DFT results

crystal	space group	system	method	remark	result
C18H18Br2N2O2	P-1, no. 2	external pressure of 2 GPa	r2SCAN+D3(BJ)	-	lowest ω_opt(Γ) (< 0 if imaginary) 53.21 cm-1
HfCrIr6	P4/mmm, no. 123	-	DFT-PBEsol	doubtful	E_MCA (positive: easy axis, negative: easy plane) -0.155 meV per atom; magnetocrystalline anisotropy energy density (positive for an easy axis) -1.740 MJ/m³
TaCoNiGa	F-43m, no. 216	at the lattice parameters of TaCoNiAl	DFT-PBEsol	-	elastic stiffness constant C44 23.38 GPa; maximum site-projected spin moment 0.000 μB; ν_VRH 0.456; longitudinal sound speed in the polycrystalline material 4.524 km s⁻¹; transverse acoustic velocity v_T in polycrystalline form 1.291 km s⁻¹; θ_D^el 187.3 K
Ag3HfBr7	Cm, no. 8	-	DFT-r2SCAN	doubtful: it includes the strain energy of another functional's geometry	E_form -1.04 eV/atom
ordered CdSe0.5Te0.5	P3m1, no. 156	+3% shear deformation between [0001] and [11-20]	DFT-HSE06	-	calculated energy gap 1.03 eV
Co2LiSi	Fm-3m, no. 225	-	BEEF-vdW	-	volume per atom 10.3 Å³ per atom
TaMoCo8Al2	P3m1, no. 156	-	SevenNet-l3i5 (machine-learned potential)	-	volume per atom 12.2 Å³ per atom
Co4P6N12O	I-43m, no. 217	-	BEEF-vdW	not the ground state	magnetic moment per atom 0.52 μ_B/atom
ordered ZrSe1.25S0.75	Pm, no. 6	-	HSE06+D3(BJ)	-	calculated energy gap 0.79 eV
Co2NiGa3	P4/mmm	-1.5% biaxial strain in the (001) plane	DFT-r2SCAN	-	out-of-plane strain ε_⊥ for the (001) orientation 2.622 %
Mg4Nb2S9	P63/m	-	TM	-	volume per atom 20.2 Å³ per atom
Li4Zn5	I4/mmm, no. 139	-	DFT-r2SCAN	-	DOS within ~0.2 eV of E_F 0.260 states/eV per atom
C5H5BO4	P2_1/c, no. 14	-	HSE06+D3(BJ)	-	calculated smallest valence-to-conduction band gap at the same k-point 3.708 eV; reciprocal of the direction-averaged inverse hole effective mass 2.562 m0
PuOs2Ge2	I4/mmm, no. 139	-	optB86b-vdW	-	magnetic moment per atom 1.01 μ_B/atom
Au4Pb	I4/m, no. 87	-	HISS+SOC	doubtful: it relaxed to a cell whose proportions differ from the given one's by over 8%	DOS within ~0.2 eV of E_F 0.255 states/eV per atom
thiourea (CH4N2S) phase VI	-	external pressure of 3 GPa	HSE06+D3	-	calculated smallest valence-to-conduction band gap at the same k-point 4.351 eV; reciprocal of the direction-averaged inverse hole effective mass 1.607 m0
Fe2WCSn	P4/mmm, no. 123	under biaxial strain of +2% in the (001) plane	r2SCAN+rVV10	-	DOS within ~0.2 eV of E_F 0.543 states/eV per atom; degree of spin polarisation around E_F -73.69 %; maximum site-projected spin moment 2.275 μB; orbital magnetic moment of the most magnetic element 0.085 μB; E(ε) − E(0) 14.33 meV per atom; direction-averaged in-plane stress σ_ip (positive for tension) 8.308 GPa
Zn3Sb2	C2/m, no. 12	(010)-plane biaxial strain: +2.4%, cell clamped out of plane	DFT (LDA)	doubtful: the average over energy may be far from the value at the Fermi level itself, and can even change the other way	DOS within ~0.2 eV of E_F 0.029 states/eV per atom
Cd5ZnS2Te4	Cm, no. 8	under biaxial strain of -1.5% in the (001) plane	PET-OMat-S (machine-learned potential)	-	volume per atom 30.9 Å³ per atom
V2Mn3Al	P4/mmm	-	DFT-PBEsol	-	volume per atom 11.8 Å³ per atom
FeRuPt4Ni4	P4mm, no. 99	under biaxial strain of -0.75% in the (110) plane	DFT-PBEsol	-	volume per atom 12.7 Å³ per atom
HIrS2	Pmn2_1, no. 31	-	HSE06+D3(BJ)	-	calculated smallest valence-to-conduction band gap at the same k-point 1.814 eV; median photon energy of the optical transitions 4.869 eV
Ti3MoSi2	Fmm2, no. 42	-	TM	doubtful: it includes the strain energy of another functional's geometry	E_form -0.75 eV/atom
Ti2SiMoC4	P3m1	-	TPSS	-	calculated energy gap 0.00 eV
Y4RuNi3	I4/mmm, no. 139	-	DFT-r2SCAN	-	volume per atom 19.2 Å³ per atom
La2Cr2CSi2	I4/mmm, no. 139	-	PET-OMat-S (machine-learned potential)	-	G_VRH 63.01 GPa; Young's modulus (Voigt–Reuss–Hill average) 146.3 GPa; elastic stiffness constant C11 209.8 GPa; elastic stiffness constant C12 52.78 GPa; elastic stiffness constant C13 34.23 GPa; elastic stiffness constant C33 73.67 GPa
LaMnO3	P4/mbm, no. 127	-	PBEsol+DMFT	-	maximum long-time d-shell magnetic moment in the paramagnetic phase 3.834 μB; largest instantaneous d-electron local moment 3.972 μB
VCo2Ga	Fm-3m	-	PBEsol+DMFT	-	maximum long-time d-shell magnetic moment in the paramagnetic phase 0.559 μB; largest instantaneous d-electron local moment 1.824 μB; quasiparticle mass enhancement factor m*/m_b 1.969
Ag5Sn4	I4/mmm	-	PET-OMAD-S (machine-learned potential)	-	volume per atom 20.3 Å³ per atom
Mo6Co7	R-3m	at 3 GPa	N12	-	magnetic moment per atom 0.12 μ_B/atom
ordered InAs0.25Sb0.75	I-42m, no. 121	-	PET-OMAD-S (machine-learned potential)	-	E_form -0.10 eV/atom
LaZn4Ga2	Cmmm	at 10 GPa	PET-OMat-S (machine-learned potential)	-	volume per atom 16.6 Å³ per atom